crystal & case & method & remark & result \\
\hline
dried a-SiO2 with strained, exposed Si sites and 1.4 free OH/nm² & reaction HfCp(NMe2)3 → Hf(C5H5)(NMe2)2* + NMe2* (opening one of the surface's Si-O bonds; HfCp(NMe2)3 = (cyclopentadienyl)tris(dimethylamido)hafnium), simulation cell cross-section 1.45 nm² & r²SCAN+rVV10 & one patch of a glass that a learned potential made; the slab has a lower form & length of the Hf-O bond created by the reaction, measured in the product 2.01 Å; length of the N-Si bond created by the reaction, measured in the product 1.69 Å \\
amorphous-phase InGaZnO4 & O atom (neighbours Ga at 1.83 Å (which has 4 O), Zn at 2.04 Å (4 O), Zn at 2.11 Å (4 O), In at 2.33 Å (6 O); 2.58 Å from the defect) at interstitial H (charge 0; as H on metal; nearest metals Zn at 1.7 Å, Zn at 2.7 Å, Zn at 2.8 Å, Ga at 2.9 Å and Zn at 3.0 Å) & HSE06 on r²SCAN geometries & a learned potential made the glass; this form is never the stable one in HSE06 & A_iso(¹⁷O) -23.1 MHz; smallest-magnitude ¹⁷O A-tensor principal component -12.8 MHz; principal ¹⁷O hyperfine coupling constant of intermediate magnitude -12.9 MHz; principal ¹⁷O HFCC (largest in magnitude) -43.6 MHz \\
gaseous TeHPh & - & PBE0-D3(BJ) & - & d_Te-H (central atom-ligand bond) 1.660 Å; d_Te-C (central atom-ligand bond) 2.116 Å; central Te atomic charge from intrinsic atomic orbitals 0.16 e; net Bader charge on the Te center 0.46 e \\
gas-phase dissociative ionization e⁻ + C3F8 → n-C3F7⁺ + F + 2 e⁻ & parent molecule: octafluoropropane & r²SCAN-D4//ωB97X-D3(BJ) & - & thermochemical threshold at 0 K 14.33 eV \\